First-principles data

Ca2YO3 (C2/m) | HISS | density of states within about 0.4 eV of the Fermi level 0.163 states/eV per atom
TaNbAl2 (P4/mmm), neutral Nb-on-Ta antisite, 32-atom cell | r2SCAN | density of states within about 0.4 eV of the Fermi level 0.459 states/eV per atom
Ta3Mo2 (P4/mmm), neutral Mo vacancy (site 1 of 2), 40-atom cell | PBEsol | density of states within about 0.4 eV of the Fermi level 0.905 states/eV per atom
Y6GeTe3Se2 (C2/m) | LDA | density of states within about 0.4 eV of the Fermi level 0.415 states/eV per atom
MnGa4 (R-3m), Si_Ga center, 1-in-24 replacement | PBEsol | density of states within about 0.4 eV of the Fermi level 0.424 states/eV per atom | net spin moment of the cell 0.000 μB | largest spin moment on one atom 1.127 μB
Sr6N2OF3 (C2/m), neutral Cu interstitial, 36-atom cell | SCAN+rVV10 (remark: doubtful: the average over energy may be far from the value at the Fermi level itself, and can even change the other way) | density of states within about 0.4 eV of the Fermi level 0.116 states/eV per atom
LiPdH (P4/mmm), neutral V_Li center, 48-atom supercell | PBEsol | density of states within about 0.4 eV of the Fermi level 0.138 states/eV per atom
Ba2ScPd4Sb3 (P-4m2), neutral V_Pd center (site 2 of 3), 30-atom supercell | HSE06 | density of states within about 0.4 eV of the Fermi level 0.429 states/eV per atom
Hf3VN4 (Pm-3m) | PBEsol+SOC (remark: not the ground state) | density of states within about 0.4 eV of the Fermi level 0.607 states/eV per atom
MgY4Rh5 (P4/mmm), Hf_Y center (14-fold site), 1-in-16 replacement | PBEsol | density of states within about 0.4 eV of the Fermi level 0.432 states/eV per atom
Nb2WMoSi8 (Cmm2), neutral H_i center, 36-atom supercell | WC | density of states within about 0.4 eV of the Fermi level 0.255 states/eV per atom
Cu2Te (Cmcm), neutral Cu vacancy (11-fold site), 36-atom cell | rVV10 | density of states within about 0.4 eV of the Fermi level 0.459 states/eV per atom
HfFePd6 (P4/mmm), neutral V_Pd center (next to 4 Hf and 8 Pd), 32-atom supercell | r2SCAN | density of states within about 0.4 eV of the Fermi level 0.480 states/eV per atom | spin polarisation near the Fermi level -20.78 % | net spin moment of the cell 17.45 μB | largest spin moment on one atom 3.666 μB
CoPtNi2 (I4/mmm) | r2SCAN | density of states within about 0.4 eV of the Fermi level 0.990 states/eV per atom | spin polarisation near the Fermi level -71.68 % | largest spin moment on one atom 2.057 μB
Sr2CaAu (Pnma) | r2SCAN+SOC | density of states within about 0.4 eV of the Fermi level 0.852 states/eV per atom
Ag5ZnIn (P4/mmm), Sn substituting for In, 1 in 4 | BEEF-vdW | density of states within about 0.4 eV of the Fermi level 0.342 states/eV per atom
La7Ni16 (Fmm2), Pd_Ni center (6-fold site), 1-in-32 replacement | r2SCAN+rVV10 | density of states within about 0.4 eV of the Fermi level 0.610 states/eV per atom
Zr5Sn3 (P6_3/mcm), Sb_Sn center, 1-in-12 replacement | PBEsol | density of states within about 0.4 eV of the Fermi level 0.664 states/eV per atom
Ti2Si3 (Fmmm), As_Si center (site 1 of 2), 1-in-18 replacement | HISS | density of states within about 0.4 eV of the Fermi level 0.265 states/eV per atom
Hf2VCN2 (P3m1) | HSE06 | density of states within about 0.4 eV of the Fermi level 0.292 states/eV per atom
In5GaS8 (I-4), neutral V_S center (next to 4 In), 28-atom supercell | rev-vdW-DF2 | density of states within about 0.4 eV of the Fermi level 0.188 states/eV per atom
Pd3Ni3In14 (R3m) | mBEEF | density of states within about 0.4 eV of the Fermi level 0.261 states/eV per atom
Ti2TaW2N5 (P3m1), neutral O_i center, 40-atom supercell | HSE06 | density of states within about 0.4 eV of the Fermi level 0.286 states/eV per atom
Sr4InAu3N4 (I4mm) | HSE06 | density of states within about 0.4 eV of the Fermi level 0.369 states/eV per atom
WTiV2O8 (Cmmm), Nb substituting for V, 1 in 4 | HSE06 | density of states within about 0.4 eV of the Fermi level 0.021 states/eV per atom | spin polarisation near the Fermi level 45.07 % | net spin moment of the cell 8 μB | largest spin moment on one atom 2.188 μB
Ba2Pd6BAs (R-3m) | HSE06 | density of states within about 0.4 eV of the Fermi level 0.395 states/eV per atom
B1 hafnium nitride, Li_Hf center, 6.25% Li substitution | r2SCAN | density of states within about 0.4 eV of the Fermi level 0.276 states/eV per atom
Pt5Pd3 (R-3m) | HSE06 | density of states within about 0.4 eV of the Fermi level 1.207 states/eV per atom
Sr2Al3Sn (R-3m) | SCAN | density of states within about 0.4 eV of the Fermi level 0.401 states/eV per atom
Ir2Si (Pnma), Co_Ir center (site 1 of 2), 1-in-16 replacement | PBEsol | density of states within about 0.4 eV of the Fermi level 0.517 states/eV per atom
MoCr4Pt (F-43m), Mn_Cr center, 1-in-16 replacement | HSE06 (remark: doubtful: the cell isn't fully relaxed) | density of states within about 0.4 eV of the Fermi level 0.668 states/eV per atom
V3Mo5 (P4/mmm), W_V center (site 1 of 2), 1-in-12 replacement | r2SCAN+SOC | density of states within about 0.4 eV of the Fermi level 0.562 states/eV per atom